Calculated properties

Crystal & Symmetry & Functional & Result \\
\hline
LaCu$_2$Sb$_2$ & P4/nmm & r²SCAN+rVV10 & volume 21.6 Å³ per atom \\
double perovskite Ba$_2$InSbO$_6$ & - & DD-RSH-CAM with spin-orbit coupling & theoretical band gap 4.00 eV \\